DFT results

Formula  Symmetry  Theory  Remark  E_form [eV/atom]  expt.
Hf2ZrRhAu2Al3  Amm2  DFT (LDA)  doubtful: it includes the strain energy of another functional's geometry  -0.76  -
BaSr3Ca4Sn4  Pm  PET-MAD-S 1.6 (machine-learned potential)  -  -0.82  -
MgPt2Al  I4/mmm  DFT (LDA)  doubtful: it includes the strain energy of another functional's geometry  -0.96  -
orthorhombic Cu2GeSe3  Imm2  DFT-PBEsol  -  -0.23  formation enthalpy -173.9 kJ/mol (298 K, EMF)